DFT results

formula & space group & case & method & result & measured \\
\hline
TiCoRhSi & Cmmm & +2% biaxial strain in the (001) plane, other dimensions held & WC & N(E) within ~0.4 eV of E$_F$ 0.674 states/eV per atom & - \\
CuBiS2 & R-3m & - & RPA@r2SCAN & formation energy -0.3 eV per atom & CuBiS2 (Pnma): formation enthalpy -138.2 kJ/mol (298 K, EMF) \\